DFT results

- IrPd3 (I4/mmm), (100) surface, 3.9 Å film: r2SCAN+SOC vacuum work function 5.08 eV
- L10 FePt (P4/mmm), Zn substituting for Fe, 25% Zn: DFT-HSE06 density of states N(E) averaged over approximately E_F ± 0.4 eV 0.326 states/eV per atom, spin polarization near the Fermi level -47.09 %, total spin moment per cell 11.51 μ_B, largest on-site spin moment 3.638 μ_B